## LaCuGe3 [P2/m]
DFT-r2SCAN results
lowest energy change on exchanging the positions of two dissimilar atoms: 1.11 eV

## HgHf2S4 [P-3m1], elements: metals
DFT-r2SCAN results
lowest energy change on exchanging the positions of two dissimilar atoms: 3.23 eV

## Sc2OsSi [F-43m], elements: metals
r2SCAN+rVV10 results
lowest energy change on exchanging the positions of two dissimilar atoms: -0.31 eV